First-principles data

Crystal & Symmetry & Method & Hyperbolic window width [eV] & Average imaginary part of the interband relative permittivity (800–2500 nm) \\
\hline
Zn$_{2}$Ga$_{2}$Sn & I4/mmm, no. 139 & DFT-r2SCAN & 0.00 & 76 \\
Ca$_{2}$IrCu & P4/mmm, no. 123 & DFT-r2SCAN & 0.00 & 37 \\
Sc4NS & C2/m & DFT-r2SCAN & 0.00 & 30 \\
Ca2Pd4Ge3 & Cmce & DFT-r2SCAN & 0.00 & 40 \\
SnBiP & C2/m, no. 12 & r2SCAN+rVV10 & 0.00 & 42 \\
Mg$_{6}$Zn$_{5}$Sn & Immm, no. 71 & DFT-r2SCAN & 0.00 & 38 \\
Nd2Ir7 & R-3m & DFT-r2SCAN & 0.00 & 62 \\
CaLa3In4 & P4/mmm & DFT-r2SCAN & 0.00 & 34 \\
La7Ni3 & P63mc & DFT-r2SCAN & 0.00 & 59 \\
La4SiBiSe2 & P2/m & r2SCAN+rVV10 & 0.00 & 4.3 \\
SrZrPt$_{2}$Zn$_{2}$ & P$\bar{3}$m1, no. 164 & DFT-r2SCAN & 0.48 & 32 \\
Sn$_{3}$BiAs$_{4}$ & Cmmm, no. 65 & r2SCAN+rVV10 & 0.00 & 53 \\